| crystal | method | Ge-F distance to the leaving ligand in the reactant [Å] | total Wiberg-Mayer bond order to the leaving ligand | relaxed force constant of the bond that breaks [N/m] | Bader charge on the leaving ligand in the reactant [e] | electronic dissociation energy to unrelaxed fragments [kJ/mol] |
|---|---|---|---|---|---|---|
| gas-phase reaction GeFCl3 → GeCl3 + F | PBE0-D3(BJ) | 1.706 | 0.66 | 479 | -0.69 | 491 |
| the gas-phase reaction GeF4 → GeF3 + F | PBE0-D3(BJ) | 1.686 | 0.72 | 540 | -0.68 | 511 |